[r2SCAN+rVV10] hydroxylated α-cristobalite SiO2(101) (single silanols, 4.9 OH/nm²), band of the bend of OH bonded to Si (the higher in wavenumber of 2 such; one mode per cell) at the reacting site after the step O-HfCl3* + glycol → O-HfCl2(OCH2CH2OH)* + HCl (earlier: HfCl4 binds at O-H and loses Cl as HCl), 1.6 nm² cell (remark: the product may have lower forms): share of the named motion in the band = 60 %